With r2SCAN, we obtain for wurtzite beryllium selenide (absolute temperature 600 K) a lattice thermal conductivity of 41 W m-1 K-1, a κ_lat without phonon-isotope scattering of 58 W m-1 K-1, a lattice thermal conductivity at a crystallite size of 100 nm of 22 W m-1 K-1, a phonon thermal diffusivity of 18 mm²/s, an isochoric volumetric heat capacity of 2.26 MJ/(m³ K) and a heat-capacity-weighted anharmonic linewidth-to-frequency ratio in percent of 0.73.
With r2SCAN, we obtain for Cd2OS (Cmc21) (at 300 K) a lattice thermal conductivity (κl) along [100] of 3.6 W m-1 K-1, a κph ∥ b of 2.5 W m-1 K-1 and a c-axis lattice thermal conductivity of 3.2 W m-1 K-1.
With r2SCAN, we obtain for MoWCu2Sr4O12 (P4/m, #83) (absolute temperature 300 K) a lattice thermal conductivity of 2.3 W m-1 K-1, a κ_lat without phonon-isotope scattering of 2.3 W m-1 K-1, a lattice thermal conductivity at a crystallite size of 100 nm of 2.0 W m-1 K-1, a phonon thermal diffusivity of 0.85 mm²/s, an isochoric volumetric heat capacity of 2.71 MJ/(m³ K) and a heat-capacity-weighted anharmonic linewidth-to-frequency ratio in percent of 4.8.
Calculations on Sr2MnHfO6 (C2/m) (at 300 K) with r2SCAN+U yield a lattice thermal conductivity of 4.6 W m-1 K-1, a κ_lat without phonon-isotope scattering of 4.6 W m-1 K-1, a lattice thermal conductivity at a crystallite size of 100 nm of 4.0 W m-1 K-1, a phonon thermal diffusivity of 1.7 mm²/s, an isochoric volumetric heat capacity of 2.69 MJ/(m³ K) and a heat-capacity-weighted anharmonic linewidth-to-frequency ratio in percent of 2.4.
Calculations on PrScO3 (Pnma) (at 600 K) with r2SCAN yield a lattice thermal conductivity (κl) along [100] of 2.6 W m-1 K-1, a κph ∥ b of 2.8 W m-1 K-1 and a c-axis lattice thermal conductivity of 3.1 W m-1 K-1.
Calculations on double perovskite IrNd2NaO6 (absolute temperature 600 K) with r2SCAN yield a lattice thermal conductivity of 1.8 W m-1 K-1, a κ_lat without phonon-isotope scattering of 1.8 W m-1 K-1, a lattice thermal conductivity at a crystallite size of 100 nm of 1.5 W m-1 K-1, a phonon thermal diffusivity of 0.58 mm²/s, an isochoric volumetric heat capacity of 3.01 MJ/(m³ K) and a heat-capacity-weighted anharmonic linewidth-to-frequency ratio in percent of 6.1.
Calculations on mullite-type Fe4Bi2O9 (absolute temperature 300 K) with r2SCAN+U yield a lattice thermal conductivity of 3.8 W m-1 K-1, a κ_lat without phonon-isotope scattering of 3.8 W m-1 K-1, a lattice thermal conductivity at a crystallite size of 100 nm of 2.4 W m-1 K-1, a phonon thermal diffusivity of 1.6 mm²/s, an isochoric volumetric heat capacity of 2.39 MJ/(m³ K) and a heat-capacity-weighted anharmonic linewidth-to-frequency ratio in percent of 2.9.
With r2SCAN, we obtain for AlNdGe2O7 (P21/c, #14) (absolute temperature 600 K) a lattice thermal conductivity (κl) along [100] of 3.0 W m-1 K-1, a κph ∥ b of 3.9 W m-1 K-1 and a c-axis lattice thermal conductivity of 2.9 W m-1 K-1.
With r2SCAN, we obtain for SnBeAg2S4 (I-42m, #121) (absolute temperature 300 K) a lattice thermal conductivity (κl) along [100] of 1.3 W m-1 K-1, a κph ∥ b of 1.3 W m-1 K-1 and a c-axis lattice thermal conductivity of 0.76 W m-1 K-1.
Calculations on AlCs2P3O10 (P21/c, #14) (absolute temperature 600 K) with r2SCAN yield a lattice thermal conductivity (κl) along [100] of 0.53 W m-1 K-1, a κph ∥ b of 0.63 W m-1 K-1 and a c-axis lattice thermal conductivity of 0.79 W m-1 K-1.
Calculations on Cr2SeS3 (P3m1) (at 600 K) with r2SCAN+rVV10 yield a lattice thermal conductivity of 17 W m-1 K-1, a κ_lat without phonon-isotope scattering of 17 W m-1 K-1, a lattice thermal conductivity at a crystallite size of 100 nm of 11 W m-1 K-1, a phonon thermal diffusivity of 7.6 mm²/s, an isochoric volumetric heat capacity of 2.24 MJ/(m³ K) and a heat-capacity-weighted anharmonic linewidth-to-frequency ratio in percent of 0.91.
With r2SCAN, we obtain for Al2C3N6 (R-3c, #167) (absolute temperature 300 K) a lattice thermal conductivity of 14 W m-1 K-1, a κ_lat without phonon-isotope scattering of 14 W m-1 K-1, a lattice thermal conductivity at a crystallite size of 100 nm of 11 W m-1 K-1, a phonon thermal diffusivity of 6.3 mm²/s, an isochoric volumetric heat capacity of 2.30 MJ/(m³ K) and a heat-capacity-weighted anharmonic linewidth-to-frequency ratio in percent of 1.1.
Calculations on WBa2S5 (I4mm, #107) (absolute temperature 300 K) with r2SCAN+rVV10 yield a lattice thermal conductivity of 1.0 W m-1 K-1, a κ_lat without phonon-isotope scattering of 1.0 W m-1 K-1, a lattice thermal conductivity at a crystallite size of 100 nm of 0.81 W m-1 K-1, a phonon thermal diffusivity of 0.74 mm²/s, an isochoric volumetric heat capacity of 1.41 MJ/(m³ K) and a heat-capacity-weighted anharmonic linewidth-to-frequency ratio in percent of 5.1.
With r2SCAN+rVV10, we obtain for CdSnAsP (I212121) (at 600 K) a lattice thermal conductivity (κl) along [100] of 4.2 W m-1 K-1, a κph ∥ b of 4.7 W m-1 K-1 and a c-axis lattice thermal conductivity of 4.4 W m-1 K-1.
With r2SCAN, we obtain for SrPt2O6 (P-31m) (at 600 K) (remark: metallic, and in good metals electrons carry most of the heat; the lattice part leaves out scattering by electrons, so may be too high) a lattice thermal conductivity of 3.5 W m-1 K-1, a κ_lat without phonon-isotope scattering of 3.5 W m-1 K-1, a lattice thermal conductivity at a crystallite size of 100 nm of 2.9 W m-1 K-1, a phonon thermal diffusivity of 1.3 mm²/s, an isochoric volumetric heat capacity of 2.72 MJ/(m³ K) and a heat-capacity-weighted anharmonic linewidth-to-frequency ratio in percent of 2.8.
With r2SCAN, we obtain for SnGa4O7 (Pmn21, #31) (absolute temperature 300 K) a lattice thermal conductivity (κl) along [100] of 3.2 W m-1 K-1, a κph ∥ b of 3.7 W m-1 K-1 and a c-axis lattice thermal conductivity of 4.1 W m-1 K-1.
With r2SCAN, we obtain for PtCa3O6 (R-3, #148) (absolute temperature 600 K) (remark: metallic, and in good metals electrons carry most of the heat; the lattice part leaves out scattering by electrons, so may be too high) a lattice thermal conductivity (κl) along [100] of 3.4 W m-1 K-1, a κph ∥ b of 3.4 W m-1 K-1 and a c-axis lattice thermal conductivity of 3.1 W m-1 K-1.
With r2SCAN, we obtain for johachidolite (AlCaB3O7) (absolute temperature 300 K) a lattice thermal conductivity of 10 W m-1 K-1, a κ_lat without phonon-isotope scattering of 10 W m-1 K-1, a lattice thermal conductivity at a crystallite size of 100 nm of 7.1 W m-1 K-1, a phonon thermal diffusivity of 3.7 mm²/s, an isochoric volumetric heat capacity of 2.68 MJ/(m³ K) and a heat-capacity-weighted anharmonic linewidth-to-frequency ratio in percent of 1.4.
With r2SCAN+rVV10, we obtain for ScCuSrTe2Se (Cmcm, #63) (absolute temperature 600 K) a lattice thermal conductivity of 1.2 W m-1 K-1, a κ_lat without phonon-isotope scattering of 1.2 W m-1 K-1, a lattice thermal conductivity at a crystallite size of 100 nm of 1.0 W m-1 K-1, a phonon thermal diffusivity of 0.74 mm²/s, an isochoric volumetric heat capacity of 1.61 MJ/(m³ K) and a heat-capacity-weighted anharmonic linewidth-to-frequency ratio in percent of 7.2.
Calculations on Lu15ScO24 (C2) (at 300 K) with r2SCAN yield a lattice thermal conductivity of 11 W m-1 K-1, a κ_lat without phonon-isotope scattering of 11 W m-1 K-1, a lattice thermal conductivity at a crystallite size of 100 nm of 4.9 W m-1 K-1, a phonon thermal diffusivity of 4.4 mm²/s, an isochoric volumetric heat capacity of 2.42 MJ/(m³ K) and a heat-capacity-weighted anharmonic linewidth-to-frequency ratio in percent of 1.3.
With r2SCAN+U, we obtain for NiGeF6 (R-3, #148) (absolute temperature 600 K) a lattice thermal conductivity (κl) along [100] of 3.8 W m-1 K-1, a κph ∥ b of 3.8 W m-1 K-1 and a c-axis lattice thermal conductivity of 5.1 W m-1 K-1.
Calculations on GaRuMoLi (F-43m, #216) (absolute temperature 600 K) with r2SCAN (remark: metallic, and in good metals electrons carry most of the heat; the lattice part leaves out scattering by electrons, so may be too high) yield a lattice thermal conductivity of 11 W m-1 K-1, a κ_lat without phonon-isotope scattering of 12 W m-1 K-1, a lattice thermal conductivity at a crystallite size of 100 nm of 8.6 W m-1 K-1, a phonon thermal diffusivity of 3.8 mm²/s, an isochoric volumetric heat capacity of 2.95 MJ/(m³ K) and a heat-capacity-weighted anharmonic linewidth-to-frequency ratio in percent of 1.5.
Calculations on Cu2As2Se5 (C2/m) (at 300 K) with r2SCAN+rVV10 (remark: metallic, and in good metals electrons carry most of the heat; the lattice part leaves out scattering by electrons, so may be too high) yield a κph ∥ b of 1.8 W m-1 K-1.
Calculations on monoclinic NiP2 (C2/c) (at 600 K) with r2SCAN yield a lattice thermal conductivity (κl) along [100] of 15 W m-1 K-1, a κph ∥ b of 22 W m-1 K-1 and a c-axis lattice thermal conductivity of 26 W m-1 K-1.
Calculations on 15R-zinc sulfide (absolute temperature 600 K) with r2SCAN yield a lattice thermal conductivity of 13 W m-1 K-1, a κ_lat without phonon-isotope scattering of 14 W m-1 K-1, a lattice thermal conductivity at a crystallite size of 100 nm of 6.2 W m-1 K-1, a phonon thermal diffusivity of 6.4 mm²/s, an isochoric volumetric heat capacity of 2.06 MJ/(m³ K) and a heat-capacity-weighted anharmonic linewidth-to-frequency ratio in percent of 4.1.
Calculations on Pd3Mg2O8 (C2/m, #12) (absolute temperature 600 K) with r2SCAN yield a lattice thermal conductivity of 13 W m-1 K-1, a κ_lat without phonon-isotope scattering of 13 W m-1 K-1, a lattice thermal conductivity at a crystallite size of 100 nm of 8.3 W m-1 K-1, a phonon thermal diffusivity of 3.9 mm²/s, an isochoric volumetric heat capacity of 3.35 MJ/(m³ K) and a heat-capacity-weighted anharmonic linewidth-to-frequency ratio in percent of 1.9.
With r2SCAN+rVV10, we obtain for sudovikovite (platinum diselenide) (absolute temperature 600 K) a lattice thermal conductivity (κl) along [100] of 26 W m-1 K-1, a κph ∥ b of 26 W m-1 K-1 and a c-axis lattice thermal conductivity of 1.4 W m-1 K-1.
With r2SCAN+U, we obtain for GaFeLa2O6 (P21/c, #14) (absolute temperature 300 K) a lattice thermal conductivity of 4.8 W m-1 K-1, a κ_lat without phonon-isotope scattering of 4.8 W m-1 K-1, a lattice thermal conductivity at a crystallite size of 100 nm of 3.1 W m-1 K-1, a phonon thermal diffusivity of 1.7 mm²/s, an isochoric volumetric heat capacity of 2.80 MJ/(m³ K) and a heat-capacity-weighted anharmonic linewidth-to-frequency ratio in percent of 3.1.
Calculations on double perovskite CoSr2TeO6 (absolute temperature 600 K) with r2SCAN+U yield a lattice thermal conductivity of 1.6 W m-1 K-1, a κ_lat without phonon-isotope scattering of 1.6 W m-1 K-1, a lattice thermal conductivity at a crystallite size of 100 nm of 1.5 W m-1 K-1, a phonon thermal diffusivity of 0.51 mm²/s, an isochoric volumetric heat capacity of 3.08 MJ/(m³ K) and a heat-capacity-weighted anharmonic linewidth-to-frequency ratio in percent of 6.7.
Calculations on CrMnGeO6 (P42nm, #102) (absolute temperature 300 K) with r2SCAN+U yield a lattice thermal conductivity of 25 W m-1 K-1, a κ_lat without phonon-isotope scattering of 25 W m-1 K-1, a lattice thermal conductivity at a crystallite size of 100 nm of 14 W m-1 K-1, a phonon thermal diffusivity of 8.0 mm²/s, an isochoric volumetric heat capacity of 3.08 MJ/(m³ K) and a heat-capacity-weighted anharmonic linewidth-to-frequency ratio in percent of 0.99.
Calculations on GaMnAg2Se4 (I-4, #82) (absolute temperature 300 K) with r2SCAN+rVV10 (remark: metallic, and in good metals electrons carry most of the heat; the lattice part leaves out scattering by electrons, so may be too high) yield a lattice thermal conductivity (κl) along [100] of 1.0 W m-1 K-1, a κph ∥ b of 1.0 W m-1 K-1 and a c-axis lattice thermal conductivity of 1.0 W m-1 K-1.
Calculations on rock-salt terbium monosulfide (absolute temperature 600 K) with r2SCAN (remark: metallic, and in good metals electrons carry most of the heat; the lattice part leaves out scattering by electrons, so may be too high) yield a lattice thermal conductivity of 20 W m-1 K-1, a κ_lat without phonon-isotope scattering of 20 W m-1 K-1, a lattice thermal conductivity at a crystallite size of 100 nm of 7.6 W m-1 K-1, a phonon thermal diffusivity of 11 mm²/s, an isochoric volumetric heat capacity of 1.91 MJ/(m³ K) and a heat-capacity-weighted anharmonic linewidth-to-frequency ratio in percent of 2.0.